Computed values

| crystal | symmetry | method | remark | ω_max(Γ) [1/cm] |
|---|---|---|---|---|
| rhombohedral ordered Cd0.25Zn0.75O | R3m | DFT-r2SCAN | without LO-TO splitting | 586 |
| triclinic ordered As2Se0.5S0.5 | P-1 | r²SCAN+rVV10 | without LO-TO splitting | 377 |